GGA-PBE run on TiNbC2 (R-3m), (11-20) surface, 6.2 Å film (remark: doubtful: it includes the strain energy of another functional's geometry) finished: E_surf = 3.39 J/m^2
PET-OMat-S (machine-learned potential) run on rhombohedral CoFe (R-3m), (11-20)-oriented surface, t_film = 6.3 Å finished: E_surf = 2.45 J/m^2
GGA-PBEsol run on ilmenite KSbO3, (11-20)-oriented surface, t_film = 10.8 Å finished: E_surf = 0.68 J/m^2
MEAM (force field) run on tetragonal FeCoNi (I4mm), (100)-oriented surface, t_film = 6.1 Å finished: E_surf = 2.16 J/m^2
GGA-PBE run on cubic MoGe (P2_13), (001)-oriented surface, t_film = 9.9 Å (remark: doubtful: it includes the strain energy of another functional's geometry) finished: E_surf = 1.69 J/m^2
GGA-PBE run on orthorhombic MgZn2O3 (Immm), (001)-oriented surface, t_film = 4.5 Å finished: E_surf = 1.95 J/m^2
PET-OMat-S (machine-learned potential) run on C1b MnPtSb, (110)-oriented surface, t_film = 11.0 Å finished: E_surf = 0.99 J/m^2
revPBE+D3(BJ) run on chalcopyrite MgSnAs2, (110)-oriented surface, t_film = 8.7 Å (remark: doubtful: it includes the strain energy of another functional's geometry) finished: E_surf = 0.81 J/m^2
MACE-MPA-0 (machine-learned potential) run on trigonal MgZnSSe (P3m1), (11-20)-oriented surface, t_film = 4.0 Å finished: E_surf = 0.28 J/m^2
GGA-PBEsol run on hexagonal NiCu (P-6m2), (11-20)-oriented surface, t_film = 8.6 Å finished: E_surf = 2.38 J/m^2
DFT-LDA run on trigonal NiZnSn2 (P-3m1), (10-10)-oriented surface, t_film = 11.0 Å finished: E_surf = 1.02 J/m^2
GGA-PBE run on M'-YTaO4 (P2/c), (010)-oriented surface, t_film = 5.5 Å finished: E_surf = 0.52 J/m^2
MACE-MPA-0+D3(BJ) (machine-learned potential) run on monoclinic TaNbP2 (Pc), (010)-oriented surface, t_film = 14.1 Å finished: E_surf = 2.83 J/m^2
PET-OMAD-S+D3(BJ) (machine-learned potential) run on Ga3Al2P5 (R3m), (11-20) surface, 5.8 Å film finished: E_surf = 1.27 J/m^2
r2SCAN+rVV10 run on orthorhombic MoPt2 (Immm), (001)-oriented surface, t_film = 4.1 Å (remark: doubtful: it includes the strain energy of another functional's geometry) finished: E_surf = 2.93 J/m^2
r²SCAN run on rh-In2O3, (0001)-oriented surface, t_film = 9.8 Å finished: E_surf = 1.36 J/m^2
GGA-PBEsol run on pyrite-type PtBi2 (Pa-3), (001) surface, 13.4 Å film finished: E_surf = 0.66 J/m^2
AM05 run on monoclinic NbAs2 (C2/m), (100)-oriented surface, t_film = 8.1 Å (remark: doubtful: it includes the strain energy of another functional's geometry) finished: E_surf = 1.60 J/m^2
GGA-PBEsol run on tetragonal Lu2Pd2Pb (P4/mbm), (100)-oriented surface, t_film = 7.7 Å finished: E_surf = 1.34 J/m^2
GGA-PBEsol run on rhombohedral AgCuAl2 (R3m), (11-20)-oriented surface, t_film = 8.6 Å (remark: doubtful: it includes the strain energy of another functional's geometry) finished: E_surf = 1.33 J/m^2
r²SCAN run on InAlAsSb (P3m1), (11-20) surface, 6.5 Å film finished: E_surf = 0.57 J/m^2
GGA-PBEsol run on tetragonal MoN (I4/mmm), (110)-oriented surface, t_film = 6.0 Å (remark: doubtful: it includes the strain energy of another functional's geometry) finished: E_surf = 1.95 J/m^2
EAM (force field) run on monoclinic TaW6 (C2/m), (001)-oriented surface, t_film = 21.1 Å finished: E_surf = 3.02 J/m^2
GGA-PBE run on rhombohedral GeSb2Te4 (R-3m), (10-11)-oriented surface, t_film = 7.3 Å (remark: doubtful: it includes the strain energy of another functional's geometry) finished: E_surf = 0.22 J/m^2